First-principles data

compound; space group; system; theory; remark; ΔEf [eV]
chromium(III) iodide; P-31m, No. 162; neutral Va(I), in the chromium-rich limit, using a cell of 24 atoms; MS1; doubtful: it includes the strain energy of another functional's geometry; 0.73
MoPt2Ag; P4/mmm, No. 123; neutral Ag(Mo), 32-atom supercell, elemental reference states; SevenNet-0 (machine-learned potential); -; 1.53